Computed values

Calculations on GdZnPO (space group R-3m) (under uniaxial strain of +1% in the [1-100] direction) with PBEsol yield a net magnetic moment μ of 1.75 μ_B/atom. With HSE06@PBE, we obtain for ordered Hf0.75Zr0.25O2 (space group Amm2) (ε_biax = +1.6% in the (001) plane) a computed Eg of 6.10 eV.